Calculated properties

At the r2SCAN level, tetragonal Mn1 Mo4 Si3 (I4/mcm) shows a per-atom electron population of the occupied Mo(4d) states of 5.4, a DOS-weighted average of E − EF over occupied Mo 4d states of -2.99 eV, a per-atom electron population of the occupied Mn(3d) states of 5.8, a DOS-weighted average of E − EF over occupied Mn 3d states of -2.46 eV, a per-atom electron population of the occupied Si(3p) states of 2.8 and a DOS-weighted average of E − EF over occupied Si 3p states of -4.43 eV.